{"formula": "AgC₄N₃", "sg": "No. 46", "xc": "r2SCAN+D3(BJ)", "remark": "doubtful: it relaxed to a cell whose proportions differ from the given one's by over 8%", "mean atomic volume [Å³/atom]": 15}
{"formula": "intermetallic ScPtSn", "sg": "No. 189", "xc": "TM", "remark": "doubtful: it includes the strain energy of another functional's geometry", "E_f [eV per atom]": -1.0}
{"formula": "Ba₃AsPO₂Se₆", "sg": "No. 156", "xc": "MACE-MPA-0 (machine-learned potential)", "mean atomic volume [Å³/atom]": 29}
{"formula": "Ca3AsP2", "sg": "P-62m", "case": "Ga substituting for As, 1 in 6", "xc": "LDA", "remark": "doubtful: the moment doesn't fit the electron count, so bands are partly filled on this k-mesh", "total magnetic moment per cell [μ_B]": 1.731, "largest atomic spin magnetic moment [μ_B]": 0.215}
{"formula": "Pd6SnTe2", "sg": "Cm", "xc": "rev-vdW-DF2", "D(E) averaged from about 0.4 eV below to about 0.4 eV above EF [states/eV per atom]": 0.463}
{"formula": "In3Bi3S8", "sg": "R-3m", "xc": "PET-OMAD-S (machine-learned potential)", "remark": "doubtful: it relaxed to a cell whose proportions differ from the given one's by over 8%", "bulk modulus [GPa]": 41}
{"formula": "NaCoF3", "sg": "Pnma", "case": "(001) surface, 10.7 Å film", "xc": "HSE06", "remark": "not the ground state", "largest atomic spin magnetic moment [μ_B]": 2.745}
{"formula": "Cd₂₆FeS₂₇ (cadmium iron sulfide)", "sg": "No. 225", "xc": "PBEsol", "remark": "doubtful: the moment doesn't fit the electron count, so bands are partly filled on this k-mesh", "largest atomic spin magnetic moment [μ_B]": 3.615}
{"formula": "intermetallic ZrV₂Ru₃", "sg": "No. 123", "xc": "LDA", "remark": "doubtful: it includes the strain energy of another functional's geometry", "E_f [eV per atom]": -0.3}
{"formula": "rock-salt ZnO", "case": "substitutional vanadium on the Zn site, 3.7% V doping", "xc": "PBEsol+U", "calculated widest gap in the density of states around EF [eV]": 1.566, "calculated gap between the highest occupied and lowest unoccupied levels [eV]": 0.000, "measured": "undoped ZnO (adamantine, P63mc): band gap 3.3 eV (300 K)"}
{"formula": "Ta2Fe3Co", "sg": "P63/mmc", "case": "(10-10) surface, 8.1 Å film", "xc": "HSE03", "D(E) averaged from about 0.2 eV below to about 0.2 eV above EF [states/eV per atom]": 0.603, "spin polarisation near the Fermi level [%]": -13.10, "largest atomic spin magnetic moment [μ_B]": 3.329}
{"formula": "intermetallic Ba₂MgAu", "sg": "No. 123", "case": "(110) slab, 11.4 Å thin film", "xc": "r2SCAN", "avg. NN distance rNN [Å]": 3.397, "geometric slab thickness excluding atomic radii [Å]": 8.887, "closest atom–atom distance [Å]": 3.267}
{"formula": "CaMnAsH", "sg": "No. 129", "xc": "PBEsol", "bulk modulus [GPa]": 73}
{"formula": "In₃GaAl₃P₇ (indium gallium aluminum phosphide)", "sg": "No. 8", "case": "neutral V_P defect (site 1 of 7), cell size N_atoms = 42", "xc": "HSE06", "calculated widest gap in the density of states around EF [eV]": 0.291, "calculated gap between the highest occupied and lowest unoccupied levels [eV]": 0.000, "largest atomic spin magnetic moment [μ_B]": 0.107}
{"formula": "VPt3", "sg": "P21/m", "case": "(100) surface, 9.4 Å film", "xc": "r2SCAN", "E_vac − EF [eV]": 5.4}
{"formula": "BaLaAuTe₃ (barium lanthanum gold telluride)", "sg": "No. 11", "case": "neutral Ba_La defect, cell size N_atoms = 24", "xc": "HSE06", "calculated gap between the highest occupied and lowest unoccupied levels [eV]": 0.000}
{"formula": "Cd₂SnGeAs₄", "sg": "No. 121", "xc": "r2SCAN+D3(BJ)-ATM", "remark": "doubtful: it includes the strain energy of another functional's geometry", "E_f [eV per atom]": -0.1}
{"formula": "Ba₂SnTe₃ (barium tin telluride)", "sg": "No. 164", "case": "(11-20) slab, 11.9 Å thin film", "xc": "HSE06", "calculated lowest direct bandgap [eV]": 1.510}
{"formula": "thortveitite (Sc₂Si₂O₇)", "case": "Pb_Si defect, site fraction 1/6", "xc": "r2SCAN+rVV10", "substitution energy E_sub [eV]": 7.6}
{"formula": "In₂Al₃P₄Sb", "sg": "No. 8", "case": "(010) slab, 8.2 Å thin film", "xc": "mBEEF", "calculated band gap Eg [eV]": 1.6}
{"formula": "intermetallic CuZnBi", "sg": "No. 216", "case": "(110) slab, 8.7 Å thin film", "xc": "r2SCAN+SOC", "D(E) averaged from about 0.2 eV below to about 0.2 eV above EF [states/eV per atom]": 0.168}
{"formula": "ZnInNO", "sg": "No. 29", "case": "(100) slab, 5.9 Å thin film", "xc": "r2SCAN", "γ_surf [J m⁻²]": 1.1}
{"formula": "intermetallic CaIrSn", "sg": "No. 157", "case": "neutral V_Sn defect, cell size N_atoms = 27", "xc": "BEEF-vdW", "D(E) averaged from about 0.4 eV below to about 0.4 eV above EF [states/eV per atom]": 0.473}
{"formula": "intermetallic ZrAuCu", "sg": "No. 187", "case": "(11-20) slab, 11.2 Å thin film", "xc": "r2SCAN", "γ_surf [J m⁻²]": 2.0}
{"formula": "Mg3BN3", "sg": "P4/mmm", "case": "Mn substituting for B, 1 in 8", "xc": "PBEsol", "substitution energy E_sub [eV]": 3.0}
{"formula": "Ir₇SbSi₁₀", "sg": "No. 8", "case": "small pair separation", "xc": "HSE06", "remark": "doubtful: it includes the strain energy of another functional's geometry", "defect–defect interaction energy (negative if attractive) [eV]": -0.665}
{"formula": "beta-GaS", "sg": "No. 194", "case": "Si_S defect, site fraction 1/16", "xc": "HSE06+D3(BJ)", "remark": "doubtful: it includes the strain energy of another functional's geometry", "substitution energy E_sub [eV]": 4.0}
{"formula": "BaSrIrGa", "sg": "R3m", "case": "(11-20) surface, 4.3 Å film", "xc": "r2SCAN", "remark": "doubtful", "D(E) averaged from about 0.2 eV below to about 0.2 eV above EF [states/eV per atom]": 0.645}
{"formula": "intermetallic PtCu₆Zn", "sg": "No. 123", "case": "neutral V_Cu defect (site 1 of 2), pure-element reservoirs, 32-atom supercell", "xc": "r2SCAN", "defect formation enthalpy ΔHf [eV]": 1.1}
{"formula": "Mg2Pd3Sb", "sg": "P-3m1", "case": "(11-20) surface, 4.5 Å film", "xc": "HSE06", "remark": "doubtful: it includes the strain energy of another functional's geometry", "γ_surf [J m⁻²]": 0.9}
{"formula": "YNbAsO", "sg": "No. 129", "case": "neutral Y_Nb defect, pure-element reservoirs, 32-atom supercell", "xc": "r2SCAN+rVV10", "remark": "doubtful", "defect formation enthalpy ΔHf [eV]": 0.7}
{"formula": "ZnReF₆ (zinc rhenium fluoride)", "sg": "No. 148", "case": "(11-20) slab, 10.3 Å thin film", "xc": "PBEsol", "ionization potential [eV]": 5.7}